First-principles data

Q: What does HSE06 give for a complex of a lanthanum atom occupying an aluminum lattice site and a copper interstitial (La$_{\mathrm{Al}}$–Cu$_{\mathrm{i}}$) in sapphire (Al$_2$O$_3$) (charge 0, spin 1/2, about C1 symmetry, nucleus: Al with 5 O at 1.81 to 1.99 Å and 1 Cu at 2.17 Å, 2.17 Å from the atom with the most spin) (remark: this charge is never the stable one)?
A: The ²⁷Al quadrupolar coupling constant is -12.1 MHz, the asymmetry parameter of the electric-field-gradient (EFG) tensor is 0.48, the atomic spin population (Voronoi partitioning) is 0.196 electrons, the s-orbital spin population in the atom's PAW sphere is 0.058 electrons, the N$_p$↑ − N$_p$↓ in the atom's PAW sphere is 0.061 electrons and the atomic d spin population ρ$_d$ (PAW sphere) is 0.017 electrons.